Calculated properties

sodium aluminum double tungstate (NaAlW₂O₈) (space group P2/c, #13); r2SCAN+U; shear modulus: 56 GPa; Young's modulus: 143 GPa